Simulation summary

1. InAl<sub>3</sub>Zn<sub>4</sub>La<sub>4</sub> [Pm], -2.25% uniaxial strain parallel to [100]: PBEsol mean atomic volume 22.6 Å3/atom
2. PtCeSi [I4<sub>1</sub>md]: HSE06 electronic DOS in a window of about ±0.2 eV centered on the Fermi energy 0.789 states/eV per atom
3. BaKP [F-43m], biaxial ε<sub>∥</sub> = +2.4%, (110) plane: HSE06 average electron effective mass 0.26 m_e
4. Li6Cu2In [Immm]: SevenNet-l3i5 (machine-learned potential) mean atomic volume 15.2 Å3/atom
5. Mo [Im-3m], +1.2% uniaxial strain along [001]: r²SCAN crystal density 10.10 g/cm³, mean distance to the closest neighbouring atom 2.737 Å, shortest Mo–neighbor distance in the first coordination shell 2.737 Å, maximum distance from Mo to its first-shell neighbors 2.737 Å, strain averaged over the two transverse directions -0.277 %; vs experimental value: unstrained Mo (bc cubic, Im-3m): density 10.2 g/cm³ (293 K)
6. C<sub>7</sub>H<sub>3</sub>ClN<sub>2</sub>O<sub>2</sub> [P-1], at 3 GPa: r²SCAN+D3(BJ)-ATM (remark: doubtful) average electron effective mass 5.40 m_e
7. Co<sub>4</sub>Sc<sub>3</sub>LaGe<sub>2</sub>Si<sub>2</sub> [I4mm], biaxial ε<sub>∥</sub> = -3%, (001) plane: SevenNet-0 (machine-learned potential) mean atomic volume 16.7 Å3/atom
8. zinc antimonate [C2/m], lattice fixed to that of ZnV<sub>2</sub>O<sub>6</sub>: LDA directionally averaged hole effective mass (harmonic mean) 1.143 m_e
9. NbCa<sub>2</sub>N<sub>3</sub> [C2/c], biaxial ε<sub>∥</sub> = -3%, (010) plane: B1WC calculated lowest direct band-gap energy E<sub>dir</sub> 3.410 eV
10. hexagonal ordered Mg0.5Cd0.5Cl [P63/mmc, hexagonal]: rVV10 crystal density 3.093 g/cm³, mean distance to the closest neighbouring atom 2.771 Å, a-axis lattice constant 3.599 Å, cell length c 19.87 Å, smallest separation between any cadmium atom and another atom 3.567 Å
11. Sn<sub>2</sub>IrRhBa [I-4m2], biaxial ε<sub>∥</sub> = +1.2%, (100) plane: r²SCAN cell length c 12.17 Å, crystal density 9.058 g/cm³, mean distance to the closest neighbouring atom 2.808 Å, shortest Ir–neighbor distance in the first coordination shell 2.610 Å, maximum distance from Ir to its first-shell neighbors 2.626 Å, out-of-plane strain ε<sub>⊥</sub> for the (100) orientation -0.911 %
12. Mg2Zn3S4Se [I-4m2]: r²SCAN calculated lowest direct band-gap energy E<sub>dir</sub> 2.980 eV
13. CuAg<sub>2</sub>Co<sub>2</sub> [I4mm]: PET-OMat-S (machine-learned potential) (remark: without LO-TO splitting) highest Γ-point phonon frequency 246 cm-1
14. Al<sub>2</sub>InGaN<sub>4</sub> [C2/m], -1.5% uniaxial strain parallel to [001]: HSE06 calculated lowest direct band-gap energy E<sub>dir</sub> 3.499 eV, strain energy 2.676 meV atom⁻¹, uniaxial stress σ (positive in tension) -6.000 GPa
15. CrMn<sub>2</sub>Te<sub>6</sub> [C2/m]: r²SCAN+rVV10 (remark: doubtful: it includes the strain energy of another functional's geometry) formation enthalpy -0.40 eV per atom
16. C<sub>4</sub>H<sub>12</sub>Cl<sub>2</sub>CoN<sub>20</sub> [P4nc], at 4 GPa: DD-RSH-CAM maximum atom-resolved spin moment 0.927 Bohr magnetons
17. La2AlInO6 [R-3], on the lattice of La2ScAlO6: HSE06 calculated lowest direct band-gap energy E<sub>dir</sub> 6.423 eV, median of the energy distribution of optical transitions 10.67 eV
18. MoNb<sub>2</sub>Se<sub>4</sub>Te<sub>2</sub> [P3m1], -1.5% uniaxial strain parallel to [1-100]: rev-vdW-DF2 mean atomic volume 23.6 Å3/atom
19. Sn<sub>2</sub>PdPt<sub>3</sub>Y<sub>2</sub> [P3m1]: HSE06 incompressibility 132 GPa
20. Ru<sub>2</sub>SrGe<sub>2</sub> [I4/mmm]: PBEsol electronic DOS in a window of about ±0.2 eV centered on the Fermi energy 0.467 states/eV per atom, VRH shear modulus G 55.59 GPa, Young's modulus (Voigt–Reuss–Hill average) 138.7 GPa, elastic tensor component C<sub>11</sub> 179.4 GPa, elastic tensor component C<sub>12</sub> 53.96 GPa, elastic tensor component C<sub>13</sub> 61.87 GPa
21. GaInCu<sub>2</sub>S<sub>4</sub> [I-42m], at 3 GPa: TASK average electron effective mass 0.21 m_e
22. Sn<sub>5</sub>SSe<sub>4</sub> [C2/m]: PBEsol incompressibility 57 GPa
23. TiSiC2 [R3m], R3m order with 38% unlike pairs: rSCAN (remark: doubtful: it includes the strain energy of another functional's geometry) formation enthalpy -0.24 eV per atom
24. Cu3AuMg6 [Amm2]: SevenNet-l3i5 (machine-learned potential) formation enthalpy -0.18 eV per atom
25. LiK<sub>2</sub>As [Cmcm]: PET-MAD-S 1.6 (machine-learned potential) formation enthalpy -0.59 eV per atom
26. α-mercury sulfide: TPSS directionally averaged hole effective mass (harmonic mean) 0.928 m_e
27. PdSn [Pnma], -1.6% uniaxial strain along [010]: PBEsol calculated bandgap energy 0.00 eV; vs experimental value: unstrained PdSn (B31, Pnma): band gap 0 eV (a metal, no gap)
28. Lu2Pt3Pd3 [Pmmm]: LAK electronic DOS in a window of about ±0.2 eV centered on the Fermi energy 0.682 states/eV per atom
29. HgCu<sub>2</sub>GeS<sub>2</sub>Te<sub>2</sub> [C2]: PET-OMat-S (machine-learned potential) mean atomic volume 24.6 Å3/atom
30. WVS4 [Cm]: rev-vdW-DF2 electronic DOS in a window of about ±0.2 eV centered on the Fermi energy 0.510 states/eV per atom
31. Au<sub>5</sub>MnSb [P4/mmm]: r²SCAN formation enthalpy -0.07 eV per atom
32. PtSnNbS<sub>6</sub> [P3m1], at 2 GPa: PBEsol+DMFT largest long-lived d-shell local moment in the paramagnetic state 0.228 Bohr magnetons, highest instantaneous on-site magnetic moment of the d electrons 1.681 Bohr magnetons, mass enhancement m*/m 1.159